r2SCAN meta-GGA gives CaAl2Te4 [I422, #97] ((110) in-plane biaxial strain of +3%) a directional harmonic mean hole mass ⟨1/m_h*⟩⁻¹ of 0.552 m₀, an energy relative to the unstrained structure of 12.10 meV atom⁻¹ and a mean in-plane stress σ_∥ (positive = tensile) of 1.938 GPa.
AK13 predicts that BaNiO2 [Cmcm] (+0.8% biaxial strain in the (100) plane) (remark: doubtful) has a directional harmonic mean hole mass ⟨1/m_h*⟩⁻¹ of 1.708 m₀.
vdW-DF2 gives Cs3Ag2I [P4/mmm, #123] a directional harmonic mean hole mass ⟨1/m_h*⟩⁻¹ of 0.294 m₀, a G_H of 5.73 GPa, a Hill-averaged Young's modulus of 14.36 GPa, a c11 of 18.49 GPa and a c12 of 5.43 GPa.
TASK gives CuAlTe2 [Ama2] a directional harmonic mean hole mass ⟨1/m_h*⟩⁻¹ of 0.361 m₀.
r2SCAN meta-GGA gives Rb2TeCl4Br2 [I4/mmm] (+0.8% uniaxial strain along [110]) a directional harmonic mean hole mass ⟨1/m_h*⟩⁻¹ of 1.301 m₀, an energy relative to the unstrained structure of 0.054 meV atom⁻¹ and a uniaxial stress (tension positive) of 0.122 GPa.
r²SCAN+rVV10 predicts that ordered Sn0.625Ge0.375O [P4mm, #99] ((001) in-plane biaxial strain of +1.5%) (remark: doubtful: two programs disagree under rev-vdW-DF2) has a directional harmonic mean hole mass ⟨1/m_h*⟩⁻¹ of 2.268 m₀.
HSE06+D3(BJ) gives C12H16ZnN2S8 [C2/m, #12] (remark: doubtful) a directional harmonic mean hole mass ⟨1/m_h*⟩⁻¹ of 2.045 m₀.
WC gives lead(II) zirconate (PbZrO3) [R-3c, #167] ([1-100]–[0001] shear strain: +3%) a directional harmonic mean hole mass ⟨1/m_h*⟩⁻¹ of 0.783 m₀.
GGA-PBEsol predicts that SiO2 [P6222] (+1.6% uniaxial strain along [0001], other dimensions held) (remark: doubtful) has a directional harmonic mean hole mass ⟨1/m_h*⟩⁻¹ of 2.592 m₀.
HSE06 hybrid DFT gives In2CN2O2 [P63/mmc, #194] (remark: doubtful) a directional harmonic mean hole mass ⟨1/m_h*⟩⁻¹ of 1.372 m₀.
SCAN gives Al2B3P4As [R3m, #160] a directional harmonic mean hole mass ⟨1/m_h*⟩⁻¹ of 0.404 m₀.
rev-vdW-DF2 gives Bi4Te4SeS [P2/m] (-2.25% uniaxial strain along [010]) (remark: doubtful: the gap is so narrow that the bands may be inverted) a directional harmonic mean hole mass ⟨1/m_h*⟩⁻¹ of 0.097 m₀.
BEEF-vdW gives RbCN [R3m, #160] a directional harmonic mean hole mass ⟨1/m_h*⟩⁻¹ of 2.936 m₀.
GGA-PBEsol predicts that lithium trisilicate (Li2Si3O7) [Pbcm, #57] (uniaxial [100] strain of -0.8%) (remark: doubtful) has a directional harmonic mean hole mass ⟨1/m_h*⟩⁻¹ of 4.649 m₀.
rSCAN predicts that ordered BiSb2O4Br0.5Cl0.5 [I4/mmm, #139] has a directional harmonic mean hole mass ⟨1/m_h*⟩⁻¹ of 0.775 m₀.
r2SCAN meta-GGA predicts that Cs2AlInC4O12 [P-1] (on the lattice of Cs2AlGaC4O12) (remark: doubtful) has a directional harmonic mean hole mass ⟨1/m_h*⟩⁻¹ of 3.842 m₀.